Simulation summary

| crystal | space group | method | result |
|---|---|---|---|
| In₃Pd₂Ir | Cmmm | r²SCAN | resistivity × MFP, worst axis 15.9 ×10⁻¹⁶ Ω m² |
| In₃La₂Ge₂ | C2/m | r²SCAN | resistivity × MFP, worst axis 25.3 ×10⁻¹⁶ Ω m² |
| WPd6Zn | P4/mmm | r²SCAN | resistivity × MFP, worst axis 50.2 ×10⁻¹⁶ Ω m² |
| BiCa₅ | Cmmm | r²SCAN | resistivity × MFP, worst axis 41.6 ×10⁻¹⁶ Ω m² |
| Mg₄Sr₃Ba₂ | P3̄m1 | r²SCAN | resistivity × MFP, worst axis 30.8 ×10⁻¹⁶ Ω m²; transport spin polarization -10 % |
| Al₂Au₈Mg | C2/m | r²SCAN | resistivity × MFP, worst axis 17.8 ×10⁻¹⁶ Ω m² |
| Sc2Ag8Zn | C2/m | r²SCAN | resistivity × MFP, worst axis 18.3 ×10⁻¹⁶ Ω m² |
| Zn₂Au₂Ba | P4/nmm | r²SCAN | resistivity × MFP, worst axis 25.1 ×10⁻¹⁶ Ω m² |
| Zn₈Zr | I4/mmm | r²SCAN | resistivity × MFP, worst axis 14.5 ×10⁻¹⁶ Ω m² |
| PtLa₅ | Cm | r²SCAN | resistivity × MFP, worst axis 57.4 ×10⁻¹⁶ Ω m²; transport spin polarization -4 % |
| Y3Au2In9 | Immm | r²SCAN | resistivity × MFP, worst axis 42.4 ×10⁻¹⁶ Ω m² |
| Al₂Pt₃Ti₃ | P6₃/mcm | r²SCAN | resistivity × MFP, worst axis 32.1 ×10⁻¹⁶ Ω m² |
| Rh₁₂Y₂P₇ | P3̄ | r²SCAN | resistivity × MFP, worst axis 34.1 ×10⁻¹⁶ Ω m² |
| Au₃Pd₃Sc₂ | R32 | r²SCAN | resistivity × MFP, worst axis 16.1 ×10⁻¹⁶ Ω m² |
| ZnPt₂Mn | I4/mmm | r²SCAN | resistivity × MFP, worst axis 27.8 ×10⁻¹⁶ Ω m² |
| Co7Sn8 | P2/m | r²SCAN | resistivity × MFP, worst axis 57.7 ×10⁻¹⁶ Ω m²; transport spin polarization 46 % |
| Y4Ru3Ag | P4/mmm | r²SCAN | resistivity × MFP, worst axis 17.1 ×10⁻¹⁶ Ω m² |
| Y2RuIrAl | Imm2 | r²SCAN | resistivity × MFP, worst axis 27.1 ×10⁻¹⁶ Ω m² |
| Cu₂Ni₂La₃Ge₂Si₂ | Immm | r²SCAN | resistivity × MFP, worst axis 24.5 ×10⁻¹⁶ Ω m² |
| Cu₆BaSi₂ | P4/mmm | r²SCAN | resistivity × MFP, worst axis 34.7 ×10⁻¹⁶ Ω m² |
| Sn₃V₄Nb₂C₃ | C2/c | r²SCAN | resistivity × MFP, worst axis 50.6 ×10⁻¹⁶ Ω m² |
| Cu₄ZrMg₃ | R3̄m | r²SCAN | resistivity × MFP, worst axis 18.1 ×10⁻¹⁶ Ω m² |
| Ru₂SrGe₂ | Fddd | r²SCAN | resistivity × MFP, worst axis 124 ×10⁻¹⁶ Ω m² |
| Bi₂AgGeTe₄ | P2/m | r2SCAN+rVV10 | resistivity × MFP, worst axis 15.3 ×10⁻¹⁶ Ω m² |
| SrAg2GaAl | Imm2 | r²SCAN | resistivity × MFP, worst axis 18.4 ×10⁻¹⁶ Ω m² |
| NiCoYGe₂ | I4̄m2 | r²SCAN | resistivity × MFP, worst axis 16.0 ×10⁻¹⁶ Ω m²; transport spin polarization 34 % |
| Sn₂GaMg₂ | Cmc2₁ | r²SCAN | resistivity × MFP, worst axis 25.6 ×10⁻¹⁶ Ω m² |
| Nb₃Ti₃Zr | P2₁/m | r²SCAN | resistivity × MFP, worst axis 19.4 ×10⁻¹⁶ Ω m² |
| La6GeSb2Te3 | C2/m | r2SCAN+rVV10 | resistivity × MFP, worst axis 31.0 ×10⁻¹⁶ Ω m² |
| Sr₃Ge₅ | P6̄2m | r²SCAN | resistivity × MFP, worst axis 39.4 ×10⁻¹⁶ Ω m² |
| Ni₉ZrSb₂ | P4/mmm | r²SCAN | resistivity × MFP, worst axis 77.5 ×10⁻¹⁶ Ω m² |
| Pt₂Nd₃ | R3̄ | r²SCAN | resistivity × MFP, worst axis 27.9 ×10⁻¹⁶ Ω m² |